With the learned potential PET-MAD, at its own relaxed structure and not DFT's, we obtain for TaAu intermetallic in P4/nmm, tetragonal a MLIP-relaxed volume of 17.55 A^3/atom, an E_f (MLIP energies, MLIP-relaxed geometries) of -0.136 eV/atom and an energy relative to competing phases from a machine-learning potential at its own optimized geometries of 9 meV/atom.

Calculations on MoIrAl3 intermetallic in Cm, monoclinic with the learned potential PET-MAD, at its own relaxed structure and not DFT's yield a MLIP-relaxed volume of 15.34 A^3/atom, an E_f (MLIP energies, MLIP-relaxed geometries) of -0.399 eV/atom and an energy relative to competing phases from a machine-learning potential at its own optimized geometries of 252 meV/atom.

Calculations on bismuth copper indium telluride (BiCu2InTe4) in P1, triclinic with the learned potential PET-MAD, at its own relaxed structure and not DFT's yield a MLIP-relaxed volume of 30.16 A^3/atom, an E_f (MLIP energies, MLIP-relaxed geometries) of -0.270 eV/atom and an energy relative to competing phases from a machine-learning potential at its own optimized geometries of 20 meV/atom.

Calculations on Y3Ge in Cmcm with the learned potential PET-MAD, at its own relaxed structure and not DFT's yield a MLIP-relaxed volume of 28.41 A^3/atom, an E_f (MLIP energies, MLIP-relaxed geometries) of -0.570 eV/atom and an energy relative to competing phases from a machine-learning potential at its own optimized geometries of 60 meV/atom.